Calculated properties

DFT (r2SCAN) gives the V_O + 2H defect close to the HfO₂/GaN(0001) interface (GaN(0001)/a-HfO₂, Ga face, interface 1, distance 0.8 Å into a-HfO₂) (remark: one site in one model; includes a wider rearrangement of the stack; a lower structure may be missing; the passivant doesn't stay bonded at the defect; not checked against measurements) an energy gained on binding 2 isolated hydrogen atoms, Fermi level at the VBM of GaN of 7.10 eV.

DFT (r2SCAN) predicts that an O vacancy with added 2 H near the interface of amorphous HfO2 on amorphous SiO2 (2.0 Å into the amorphous HfO2 from interface 1) (remark: one site in one model; not checked against measurements) has a total detachment energy of 2 H to free atoms at unchanged charge state 0 of 5.55 eV and an energy required to remove 2 H as free atoms, with EF at the CBM of amorphous HfO₂ of 4.49 eV.

DFT (r2SCAN) predicts that an O vacancy complexed with 2 H near the Al₂O₃/Ga-terminated GaAs(001) heterointerface (0.1 Å into the amorphous Al2O3 from interface 1, the upper cation-terminated (001) face of GaAs against Al2O3) (remark: one site in one model; includes a wider rearrangement of the stack; a lower structure may be missing; the passivant doesn't stay bonded at the defect; not checked against measurements) has an energy gained on binding 2 isolated hydrogen atoms, Fermi level at the VBM of GaAs of 3.97 eV.

DFT (r2SCAN) predicts that an N-vacancy–2H complex near the interface of a Si₂N₂O overlayer on Si(001) (in the silicon, 0.2 Å away from interface 1) (remark: one site in one model; not checked against measurements) has a total detachment energy of 2 H to free atoms at unchanged charge state 0 of 5.04 eV, a total detachment energy of 2 H to free atoms at unchanged charge state -1 of 4.80 eV and a binding energy relative to 2 atomic H (positive if bound), EF = E_VBM + Eg of Si of 4.81 eV.

hybrid DFT (HSE06) predicts that O vacancy with 2 added H atoms near the amorphous ZrO₂/amorphous SiO₂ interface (1.2 angstroms inside the ZrO₂ (amorphous) from interface 1) (remark: one site in one model; the defect moves or rebonds away from this site; a lower structure may be missing; not checked against measurements) has a total detachment energy of 2 H to free atoms at unchanged charge state +2 of 3.94 eV.

hybrid DFT (HSE06) predicts that a Ga vacancy with added 2 H near the interface of Si3N4 on the polar faces of Al0.25Ga0.75N (3.2 Å into the Al0.25Ga0.75N from interface 1, the metal face, (0001), of Al0.25Ga0.75N against Si3N4) (remark: one site in one model; a broken-symmetry spin state; not checked against measurements) has a total detachment energy of 2 H to free atoms at unchanged charge state +1 of 9.23 eV.

DFT (r2SCAN) gives an O vacancy with added 2 H near the interface of amorphous La2O3 on amorphous SiO2 (6.0 Å into the amorphous SiO2 from interface 1) (remark: one site in one model; the passivant doesn't stay bonded at the defect; not checked against measurements) a total detachment energy of 2 H to free atoms at unchanged charge state +2 of 6.48 eV.

DFT (r2SCAN) predicts that an O-vacancy–2H complex near the interface of a HfSiO₄ overlayer on Si(001) (a-HfSiO₄, 0.4 Å from interface 1 = upper Si(001) surface in contact with HfSiO₄) (remark: one site in one model; the passivant doesn't stay bonded at the defect; not checked against measurements) has a total detachment energy of 2 H to free atoms at unchanged charge state 0 of 4.59 eV, an E_bind (positive = bound) referenced to 2 H atoms in vacuum, EF = (E_VBM + E_CBM)/2 of Si of 4.59 eV and a binding energy relative to 2 atomic H (positive if bound), EF = E_VBM + Eg of Si of 4.59 eV.

hybrid DFT (HSE06) gives an O vacancy with added 2 H near the interface of amorphous La2O3 on amorphous HfO2 (0.5 Å into the amorphous HfO2 from interface 1) (remark: one site in one model; its depth differs with its charge; not checked against measurements) a total detachment energy of 2 H to free atoms at unchanged charge state +1 of 4.92 eV.